| Crystal | Space group | Theory | Remark | Result |
|---|---|---|---|---|
| CdVSbO6 | P-31c | DFT-HSE06 | - | theoretical VBM–CBM gap 2.92 eV |
| Sr4HfP4 | P-43n | r2SCAN+rVV10 | - | modulus of rigidity 25.0 GPa; Young modulus 64.4 GPa; Poisson's ratio σ 0.29; crystal density 4.19 g/cm³; B 50.5 GPa; AU 0.00 |
| Ca2FeNi3As4 | P-4m2 | DFT-HSE06 | - | theoretical VBM–CBM gap 0.00 eV |
| Rh3AuGe4 | Pm | DFT-r2SCAN | metallic, and in good metals electrons carry most of the heat | ratio of bulk modulus to shear modulus 2.19; longitudinal speed of sound 4.90 km/s; shear-wave speed cs 2.61 km/s; average sound velocity 2.91 km/s; Debye temperature (ΘD) 345 K; minimum lattice thermal conductivity 0.89 W m-1 K-1 |
| KNa3Au2As2 | Pm | DFT-r2SCAN | - | effective electron mass in the b direction 0.098 mₑ; effective mass mn* for electrons 5° away from the c axis 0.49 mₑ; mn* at 5° to the bc-plane normal 0.81 mₑ |
| NaIr4P12 | Im-3 | DFT-r2SCAN | - | cell volume per atom 15.5 Å3/atom |
| La6Ge2PTe3 | C2/m | r2SCAN+rVV10 | - | occupied Te 5p band center relative to the Fermi level -3.40 eV |
| K4Na2BiAs | P-6m2 | r2SCAN+rVV10 shifted to the HSE06 gap | - | refractive index at 589 nm (E ⊥ c) 3.57; n (E ∥ c, λ = 589 nm) 3.21 |